Simulation summary

| Compound | System | Theory | Remark | E(+1/0) − E_V, with E_V of Si0.75Ge0.25 [eV] | E_c − E(+1/0), Si0.75Ge0.25 [eV] | +1/0 trap level above the valence band edge of amorphous SiO2 [eV] | Energy from the +1/0 transition level up to the amorphous SiO2 CBM [eV] | +1/0 trap level above the valence band edge of amorphous HfO2 [eV] | Energy from the +1/0 transition level up to the amorphous HfO2 CBM [eV] |
|---|---|---|---|---|---|---|---|---|---|
| oxygen monovacancy in the near-interface region of HfO2/SiO2 on (001) Si0.75Ge0.25 under Si-matched in-plane strain | interface 1 (upper Si0.75Ge0.25(001) against SiO2) + 2.5 Å into a-SiO2, site with 2 bonded Si | HSE06 | one site in one model; one charge is only metastable; this method missed its lab check | -2.29 | 3.21 | 1.74 | 5.73 | 1.16 | 4.39 |